Simulation summary

crystal; symmetry; theory; width of the hyperbolic range of photon energy [eV]; chroma C*; lightness L*; redness a*; yellowness b*; least plasma energy over polarisations [eV]
Sc12Hf4N15; Im-3m; r2SCAN; 0.00; 23; 49; 19; 14; 3.58
orthorhombic LiAl₄; Cmmm, #65; r2SCAN; 0.00; 3; 91; -2; -3; 7.50